Formula & Method & E$_{rel}$ (start = 0) [eV] \\
\hline
Si: silicon with 2 C and 1 O added, and 2 Si removed, structure 2c6983 & PBEsol & -2.22 \\
HfO2: polar orthorhombic HfO2 with 1 Al added, and 1 Hf and 2 O removed, in charge state +1, structure 17bbc5 & PBEsol & -0.16 \\